Computed values

| crystal | symmetry | functional | isotropic aggregate V_S [km/s] | Debye temperature from elastic constants [K] |
|---|---|---|---|---|
| Hg2Mg2STe3 | Pm | PET-OMat-S (machine-learned potential) | 1.477 | 154.4 |
| Ba2Sr2O3 | Cmm2 | N12 | 1.708 | 187.6 |
| zirconium titanium tantalum germanide ZrTi3Ta4Ge4 | Amm2 | PET-OMat-S (machine-learned potential) | 2.104 | 270.8 |
| Al2Li2S3Se | C2 | PET-MAD-S 1.6 (machine-learned potential) | 3.112 | 376.1 |